## Ga2TeSe [P-6m2], P-6m2 ordered phase, 0% dissimilar pairs
MACE-MPA-0+D3(BJ) (machine-learned potential) results
ΔE relative to the P-6m2 ordered structure (33% unlike pairs): 12.04 meV/atom

## LaCrCl2F4 [I4/mmm], spins antiparallel between neighbouring (001) planes
r2SCAN results
largest local spin magnetic moment μ_spin: 2.538 Bohr magnetons
ΔE vs. ferromagnetic start: 1.38 meV per Cr atom

## Li2CdGeSe3Te [Cm]
MACE-MPA-0 (machine-learned potential) results
GH: 12.61 GPa
E_Hill: 32.71 GPa
isotropic Poisson ratio (VRH): 0.297
polycrystalline longitudinal elastic wave velocity vl: 3.180 km s⁻¹
polycrystalline shear wave velocity: 1.709 km s⁻¹
Debye temperature derived from elastic moduli: 189.2 K

## rhombohedral double perovskite Ba2BiSbO6, (0001) plane strained biaxially by -1%
PBEsol results
energy at which optical absorption first reaches 10 per micrometre: 2.767 eV
optical reflectance for 589 nm light: 19.84 %
optical constant n at 589 nm: 2.607
extinction coefficient κ (λ = 589 nm): 0.000
optical constant n at 193 nm: 2.280
extinction coefficient κ (λ = 193 nm): 1.120

## PtMn [P4/mmm]
PBEsol+SOC results
remark: doubtful: the run may have ended in a false, metastable or unconverged electronic or spin state
density of states within about 0.4 eV of the Fermi energy: 0.655 states/eV per atom
largest local spin magnetic moment μ_spin: 3.421 Bohr magnetons
measured: ordered moment 4.3 μB (tetragonal, for Mn, 290 K)

## CuSnS3 [R-3]
rev-vdW-DF2 results
E_f: -0.30 eV per atom

## BaVF6 [R-3]
PBEsol results
atomic volume: 13.8 Å³/atom

## La3Al15Ti5O37 [Cc]
r²SCAN+D3(BJ) results
remark: doubtful: the cell isn't fully relaxed
E_f: -3.30 eV per atom